| Crystal | Space group | Case | Theory | Result |
|---|---|---|---|---|
| TaPdZn2 (110) surface | P4/mmm | t_film = 6.1 Å | r²SCAN | mean distance to the nearest neighbour 2.601 Å; distance between the film's outermost nuclei 4.252 Å; shortest distance between two atoms 2.532 Å |
| RuCoNiAl | - | (100) film, ~7 Å thick, outermost Al replaced by Ir | GGA-PBEsol | mean distance to the nearest neighbour 2.480 Å; height between the outermost atoms 5.389 Å; distance from a replaced site to the nearest atom of the rest of the film 2.471 Å |
| TiBiSe2 | P-6m2 | (11-20) surface, 3.5 Å film | r²SCAN | mean distance to the nearest neighbour 2.598 Å; distance between the film's outermost nuclei 2.057 Å; shortest distance between two atoms 2.501 Å |
| YScIrZn | - | (110) film, ~10 Å thick, outermost Sc replaced by Hf | GGA-PBEsol | mean distance to the nearest neighbour 2.703 Å; height between the outermost atoms 7.956 Å; distance from a replaced site to the nearest atom of the rest of the film 2.601 Å |
| NiAu (101) surface | P4/nmm | t_film = 10.4 Å | r²SCAN | mean distance to the nearest neighbour 2.498 Å; distance between the film's outermost nuclei 8.996 Å; shortest distance between two atoms 2.324 Å |
| Ba2InTe4 (100) surface | P2_1/m | t_film = 7.8 Å | r²SCAN | mean distance to the nearest neighbour 2.995 Å; distance between the film's outermost nuclei 7.339 Å; shortest distance between two atoms 2.681 Å |
| BiSb3Te6 (010) surface | P2_1/m | t_film = 4.3 Å | GGA-PBEsol | mean distance to the nearest neighbour 2.806 Å; distance between the film's outermost nuclei 2.653 Å; shortest distance between two atoms 2.766 Å |
| Mn4AuC2As | P-6m2 | (11-20) surface, 4.4 Å film | r²SCAN | mean distance to the nearest neighbour 2.094 Å; distance between the film's outermost nuclei 3.976 Å; shortest distance between two atoms 1.908 Å |
| Ta5RhPt4 (110) surface | P4/mmm | t_film = 7.9 Å | r²SCAN | mean distance to the nearest neighbour 2.741 Å; distance between the film's outermost nuclei 6.044 Å; shortest distance between two atoms 2.656 Å |
| Rb2Te5 | C2/m | (001) surface, 5.1 Å film | HSE | mean distance to the nearest neighbour 3.060 Å; distance between the film's outermost nuclei 3.343 Å; shortest distance between two atoms 2.767 Å |
| NbRh2Al3 (110) surface | P4/mmm | t_film = 6.2 Å | r²SCAN | mean distance to the nearest neighbour 2.569 Å; distance between the film's outermost nuclei 4.320 Å; shortest distance between two atoms 2.487 Å |
| CoNiCu2 (11-20) surface | P3m1 | t_film = 6.2 Å | GGA-PBEsol | mean distance to the nearest neighbour 2.385 Å; distance between the film's outermost nuclei 4.912 Å; shortest distance between two atoms 2.288 Å |
| BiSbSe3 | Pmn2_1 | sheet, 1-layer | r2SCAN+D3(BJ) | mean distance to the nearest neighbour 2.732 Å; height between the outermost atoms 6.235 Å; lattice constant a 4.056 Å; lattice constant b 10.00 Å |
| Zr2NbTe6 | C2/m | sheet, 1-layer | r2SCAN+D3(BJ) | mean distance to the nearest neighbour 2.856 Å; height between the outermost atoms 3.642 Å; lattice constant a 3.876 Å; lattice constant b 20.13 Å |
| Ta3Al (010) surface | Cmcm | t_film = 4.7 Å | r²SCAN | mean distance to the nearest neighbour 2.691 Å; distance between the film's outermost nuclei 3.118 Å; shortest distance between two atoms 2.645 Å |
| ordered In0.5Al0.5Se (010) surface | P-1 | t_film = 20.2 Å | GGA-PBEsol | mean distance to the nearest neighbour 2.547 Å; distance between the film's outermost nuclei 18.55 Å; shortest distance between two atoms 2.387 Å |